Formula  Space group  System  Theory  Remark  Result
parallel bilayer of H-WTe2 on GaS sliding from AbbA BcB to AbbA CaC stacking  -  stacking listed bottom to top, anions in uppercase, layers strained to a common in-plane lattice constant  r2SCAN+rVV10  not checked against measurements; the shear stress is rough  peak interlayer shear stress (out of AbbA CaC stacking) 399 MPa
monoclinic (P21/c) Hf0.25Zr0.75O2 with Si on 6.25% of the cation sites  -  stress-free, one quasi-random Zr23Hf7Si2O64 cell  PBEsol  not checked against measurements  smallest pseudocubic lattice constant 5.134 angstrom; intermediate pseudocubic lattice constant 5.150 angstrom; long-axis lattice parameter of the pseudocubic cell 5.340 angstrom
theta-Al2O3  -  pair made of a F dopant on an O site and the H interstitial, charge -1, spin 1/2, on the O site with 3 Al at a mean 1.83 Å, about C1 symmetry, nucleus: F with 3 Al at 1.88 to 2.02 Å and 1 H at 2.05 Å, part of the defect, 1.93 Å from the atom with the most spin  PBEsol on HSE06 geometries  this charge is never the stable one  Voronoi atomic spin population ρ 0.059 electrons
bare MgO(100)  -  surface Mg atom (bonded to 5 O, and to F of the adsorbate; level with the adsorbate-free surface's top heavy atom; one of 2 alike) beside intact adsorbed BF3, coverage 0.71 per nm²  HSE06 ΔSCF on r2SCAN+rVV10 geometries  its lab check passed, but had no case like this  Mg 2p3/2 relative binding energy (substrate line set to zero) 0.87 eV
V_Al near the interfaces of SiO2 on polar-terminated Al0.25Ga0.75N  -  at 3.1 Å into Al0.25Ga0.75N off interface 1, the Al0.25Ga0.75N (0001) metal-polar face bordering SiO2, with bonds to 4 N  HSE06  one site in one model  total spin moment in charge state -1 2 μ_B; smallest N-N interatomic distance across the vacant site (charge state -1) 3.40 angstrom; peak single-atom spin from Hirshfeld population analysis, on N, in the -1 charge state 0.79 μ_B
hafnium zirconium oxide (HfZrO4)  P-1  Pd interstitial, alloy with ordered site occupancies  r2SCAN with HSE06 band edges  a lower state may be missing; a charge may not be stable; the carriers may be the host's own  minimum stable charge state -3 e
gaseous Co(C2H4)2  -  name: bis(ethylene)cobalt  binary-encounter-Bethe (BEB) theory on G0W0 levels//ωB97X-D3(BJ)  not checked against measurements; spin-contaminated  total electron-impact ionization cross section at 50 eV 15.2 Å²; total electron-impact ionization cross section at 70 eV 16.3 Å²; total electron-impact ionization cross section at 100 eV 16.2 Å²; total electron-impact ionization cross section at 200 eV 13.6 Å²; total electron-impact ionization cross section at 500 eV 8.50 Å²; total electron-impact ionization cross section at 1000 eV 5.31 Å²
the gas-phase dissociative electron attachment e⁻ + La(OH)(OEt)2 → La(OEt)2 + OH⁻  -  -  CCSD(T)//ωB97X-D3(BJ)  not checked against measurements  thermodynamic threshold energy at 0 K 3.36 eV
the gas-phase dissociation FeCpCl → FeCl + Cp  -  -  CCSD(T)//ωB97X-D3(BJ)  not checked against measurements; a ground state's spin is unsure  bond dissociation energy at 0 K 4.02 eV
amorphous In-Ga-Zn oxide (In:Ga:Zn = 3:1:1)  -  O atom (bonded to 3 In; 2.83 Å from the defect) at an O vacancy with one H 2.7 Å away (charge -1; as H on metal; the missing O was bonded to 2 In and 1 Ga; the metals nearest to the vacant site are In at 1.5 Å, Ga at 1.7 Å, In at 2.9 Å, Zn at 3.2 Å and In at 3.3 Å)  HSE06 on r2SCAN geometries  such values missed their lab check; a learned potential made the glass; metals trap two of the electrons, and in HSE06 such forms are almost never as stable as charge +1; includes a lasting rearrangement of the glass  ¹⁷O quadrupole coupling constant (C_Q) 3.67 MHz
amorphous Ru54Si36N10  -  melt-quenched  r2SCAN on PBEsol geometries  a learned potential made the glass  rough Ru-derived fraction of the atom-projected DOS at the Fermi level 95 %; rough Si-derived fraction of the atom-projected DOS at the Fermi level 3 %; rough N-derived fraction of the atom-projected DOS at the Fermi level 2 %
luzonite Ga3AlAs4  P-43m  Pd interstitial, alloy with ordered site occupancies  HSE06  -  distance between Pd and its nearest neighbor Al in the +1 charge state 2.53 angstrom; distance between Pd and its nearest neighbor Al in the 0 charge state 2.45 angstrom